- zinc indium telluride in P$\bar{4}$2m: r2SCAN+rVV10 shifted to the HSE06 gap ordinary refractive index at 589 nm 3.39, refractive index for 589 nm light polarised parallel to the c-axis 3.58
- NaCaRuCl$_{6}$ in P$\bar{3}$1c: r2SCAN+rVV10 shifted to the HSE06 gap ordinary refractive index at 589 nm 1.96, refractive index for 589 nm light polarised parallel to the c-axis 1.99
- NaAc$_{4}$AuO$_{8}$ in Cmmm: r2SCAN shifted to the HSE06 gap n (E ∥ a, λ = 589 nm) 2.10, refractive index along the b axis at 589 nm 1.97, refractive index for 589 nm light polarised parallel to the c-axis 2.10
- Ca$_{2}$Ga$_{2}$GeO$_{7}$ in P2$_{1}$: r2SCAN shifted to the HSE06 gap refractive index along the b axis at 589 nm 1.75, refractive index for 589 nm light polarised parallel to the c-axis 1.75, n (E ∥ a, λ = 589 nm) 1.79
- ZnGaAlSe$_{4}$ in I$\bar{4}$: r2SCAN shifted to the HSE06 gap ordinary refractive index at 589 nm 2.63, refractive index for 589 nm light polarised parallel to the c-axis 2.65
- NaH$_{2}$I in Pmmn: r2SCAN+rVV10 shifted to the HSE06 gap n (E ∥ a, λ = 589 nm) 1.69, refractive index along the b axis at 589 nm 1.72, refractive index for 589 nm light polarised parallel to the c-axis 1.65
- Li2AcBS4 in I-42m: r2SCAN shifted to the HSE06 gap ordinary refractive index at 589 nm 2.36, refractive index for 589 nm light polarised parallel to the c-axis 2.39
- BaAgCuS$_{2}$ in Cmme: r2SCAN shifted to the HSE06 gap n (E ∥ a, λ = 589 nm) 2.64, refractive index along the b axis at 589 nm 2.89, refractive index for 589 nm light polarised parallel to the c-axis 2.67